Simulation summary

| Formula | Case | Method | Remark | Bond dissociation energy at 0 K [eV] |
|---|---|---|---|---|
| gas-phase dissociation WOCl4(OMe2) → WCl4(OMe2) + O | - | r²SCAN-D4//ωB97X-D3(BJ) | not checked against measurements | 6.29 |
| gas-phase dissociation Zr(MeCp)Me(OMe) → Zr(MeCp)(OMe) + CH3 | - | ωB97M-V//ωB97X-D3(BJ) | not checked against measurements | 3.09 |
| the gas-phase dissociation Si(OMe)3(O2CH) → Si(OMe)3 + O2CH | - | PBE0-D3(BJ)//ωB97X-D3(BJ) | not checked against measurements | 5.21 |
| gas-phase dissociation AsPhCl2 → AsPhCl + Cl | - | PBE0-D3(BJ)//ωB97X-D3(BJ) | not checked against measurements | 3.17 |
| gas-phase dissociation GaMeF → GaF + CH3 | - | PBE0-D3(BJ)//ωB97X-D3(BJ) | not checked against measurements | 0.78 |
| gas-phase dissociation MeSO3H → CH2SO2OH + H | parent molecule: methanesulfonic acid | CCSD(T)//ωB97X-D3(BJ) | not checked against measurements | 4.45 |
| gas-phase dissociation GaF3(NHMe2) → GaF3 + HNMe2 | - | B2GP-PLYP-D3(BJ)//ωB97X-D3(BJ) | not checked against measurements | 1.89 |
| gas-phase NbCl5(AsH3) fragmenting into NbCl4(AsH3) and atomic chlorine | - | PBE0-D3(BJ)//ωB97X-D3(BJ) | not checked against measurements | 2.92 |
| unimolecular gas-phase decomposition of RuO(OH) to RuO + OH | - | r²SCAN-D4//ωB97X-D3(BJ) | not checked against measurements; a ground state's spin is unsure | 3.54 |
| gas-phase dissociation MoO2(NMe2)2 → MoO(NMe2)2 + O | - | B2GP-PLYP-D3(BJ)//ωB97X-D3(BJ) | not checked against measurements | 6.92 |
| gas-phase dissociation GeCl3(StBu) → GeCl2(StBu) + Cl | - | B2GP-PLYP-D3(BJ)//ωB97X-D3(BJ) | not checked against measurements | 3.75 |
| gas-phase dissociation TiF4(PMe3) → TiF3(PMe3) + F | - | B2GP-PLYP-D3(BJ)//ωB97X-D3(BJ) | not checked against measurements | 5.33 |
| the gas-phase dissociation SiHFCl2 → SiHFCl + Cl | - | B2GP-PLYP-D3(BJ)//ωB97X-D3(BJ) | not checked against measurements | 4.80 |
| gas-phase dissociation PdMe2 → PdMe + CH3 | - | CCSD(T)//ωB97X-D3(BJ) | not checked against measurements | 2.28 |
| gas-phase dissociation MgCl(NHtBu) → Mg(NHtBu) + Cl | - | PBE0-D3(BJ)//ωB97X-D3(BJ) | not checked against measurements | 4.75 |
| gas-phase dissociation Hf(NMe2)(OH)3 → Hf(NMe2)(OH)2 + OH | - | B2GP-PLYP-D3(BJ)//ωB97X-D3(BJ) | not checked against measurements | 5.65 |